First-principles data

Within r2SCAN, Zn at the Σ5 (001) twist grain boundary in bcc Mo (substituting for Mo, 1.01 solute atoms per nm²) is found to have a shortest zinc-molybdenum distance of 2.56 angstrom, a Zn solute Bader net charge of -0.34 e and a normal expansion relative to the clean grain boundary of -0.01 angstrom.
the Wulff shape of hexagonal (P-3m1) La2O3 (bare, built from the faces (0001), (01-11), (10-10), (10-11), (11-20)) was studied in r2SCAN+rVV10 (remark: not checked against measurements), where its (0001) facet area fraction equals 15 %, its (10$\bar{1}$0) facet area fraction equals 0.0 %, its (01$\bar{1}$1) facet area fraction equals 84 %, its (10$\bar{1}$1) facet area fraction equals 0.0 % and its (11$\bar{2}$0) facet area fraction equals 0.0 %.
the reaction HCOOH* → COOH* + H* on Ru(0001) precovered with 1.9 (Cp) per nm² (1.59 nm² cell) was studied in harmonic transition-state theory on r2SCAN+rVV10//rev-vdW-DF2 (remark: the same calculation in rev-vdW-DF2 missed its lab check on clean surfaces' barriers; any barrier to entering the layer is left out), where its log10 of the reactive uptake coefficient at 300 °C, excluding site blocking by the layer equals 0.0.
Within DD-r2SCAN, Cr replacing Ti in anatase titanium(IV) oxide in I4$_1$/amd (total magnetization (μB): 2 for q = 0, 3 for q = -1) is found to have a transition level ε(-/0) measured from the VBM of 1.85 eV and a transition level ε(-/0) measured down from the CBM of 2.12 eV.
An O atom (bonded to 2 In and 2 Zn; to 2 In and 1 Zn without the defect; 2.61 Å from the defect) at an O vacancy (charge 0; the missing O was bonded to 2 In and 2 Zn; nearest metals Zn at 1.5 Å, In at 1.9 Å, In at 2.3 Å, Zn at 2.3 Å and Zn at 3.5 Å) in amorphous In-Ga-Zn oxide (In:Ga:Zn = 3:1:1) was studied in r2SCAN (remark: not checked against measurements; a learned potential made the glass; it may ionize in a larger cell; with the core hole its sign may differ), where its initial-state O 1s core-level binding energy shift relative to the O average in the defect-free film equals 0.09 eV and its O 1s BE shift (initial state only, same atom, defective minus pristine) equals 0.27 eV.
Within LAK on r2SCAN geometries, an H atom (neighbours Ga at 1.61 Å (which has 5 O); nearest O at 2.61 and 2.73 Å) at an O vacancy holding one H (charge 0; as H on metal; the missing O was bonded to 3 Ga; nearest metals Ga at 2.1 Å, Ga at 2.3 Å, Ga at 2.5 Å, Ga at 3.2 Å and In at 3.4 Å) in amorphous In-Ga oxide (In:Ga = 1:5) (remark: a learned potential made the glass; this form is never the stable one in HSE06) is found to have a s contribution to the local spin moment in the PAW sphere of 0.001 electrons.
Within LDA, MoSSe bilayer, AbA AbA stacked, layers Se-Mo-S (lower) and S-Mo-Se (upper) counted from the bottom (compressive normal stress of 2 GPa across the layers, letters run bottom to top, capital letters denote anions) (remark: not checked against measurements) is found to have a GSFE (enthalpy) w.r.t. AbA BcB stacking of 156.59 meV per unit cell and a d$_{int}$ (distance between the layers' facing atomic planes) of 3.360 angstrom.
Within LC-ωPBE-D3(BJ)/SMD//B3LYP-D4, the aqueous cleavage of the Si-N bond of Si(NH2)3-N(SiH3)2 (a cluster model of silicon nitride) by H2O2 (keeping its O-O bond) (3 further explicit waters, etchant at 1 mol/L, associative path) (remark: this method missed its lab check) is found to have a complexation free energy at 25 °C (reactant complex minus separated reactants) of 13.1 kJ/mol, an activation free energy from the separated reactants to the first transition state (Si–O bond formation) at 25 °C of 54.5 kJ/mol, a G(first intermediate, adduct) − G(separated reactants) at 25 °C of -4.2 kJ/mol, a ΔG‡(TS2, H transfer) measured from the separated reactants at 25 °C of 15.0 kJ/mol, a Gibbs energy ΔG of the 2nd intermediate (addition complex) relative to the infinitely separated reactants at 25 °C of -1.5 kJ/mol and a TS3 free energy relative to the reactants at infinite separation (Si-O bond-forming step with H transfer, T = 25 °C) of 39.5 kJ/mol.
Within PBE0-D3(BJ) on r2SCAN+rVV10 geometries, the reaction In-O + H2 → In-H + H-O of one molecule with one In-O bond in glassy In$_2$O$_3$ (site-averaged over 3 representative bonds) (remark: barely checked against measurements; a learned potential made the glass; probably about 0.2 eV too low, to judge by coupled cluster on molecules; the search is unsure in glasses with a metal; reducing the cations instead may be far more favourable) is found to have an E(TS) − E(free molecule) − E(empty glass) of 1.72 eV.
Within r2SCAN+rVV10, the etch step (*Ge)SiI3 + H(g) → *Ge• + SiHI3(g) (H• breaking the last Si-Ge back bond, from the Si side) on hydrogen-terminated germanium (111) with one Ge-H bond per top-layer atom (lateral cell size: 1.25 nm²) (remark: its k-points omit Γ, so the gap may be too wide) is found to have a vacuum-referenced energy of the slab's lowest unoccupied state after reaction and desorption of any volatile product of -4.14 eV.
A pair made of Li replacing Ga and Si replacing Ga in β-gallium sesquioxide (charge 0, spin 1/2, on the Ga site with 4 O at a mean 1.84 Å and the Ga site with 4 O at a mean 1.84 Å, about C1 symmetry, nucleus: Ga with 4 O at 1.83 to 1.86 Å, 3.3 Å from the atom with the most spin) was studied in DD-PBE0 on HSE06 geometries, where its ⁶⁹Ga quadrupole coupling constant equals 16.5 MHz and its site spin magnetisation (Voronoi-cell integration) equals -0.002 electrons.
A Zn atom (bonded to 3 O and 1 H; to 4 O without the defect; 1.64 Å from the defect) at an O vacancy holding one H (charge -1; as H on metal; the missing O was bonded to 1 Ga and 2 Zn; nearest metals Zn at 1.6 Å, Ga at 1.6 Å, Zn at 2.6 Å, Zn at 2.7 Å and Zn at 3.4 Å) in a-InGaZnO (In:Ga:Zn = 2:1:1) was studied in HSE06 on r2SCAN geometries (remark: such values missed their lab check; a learned potential made the glass; it may ionize in a larger cell; metals trap two of the electrons, and in HSE06 such forms are almost never as stable as charge +1), where its QCC C_Q for Zn-67 equals 15.3 MHz.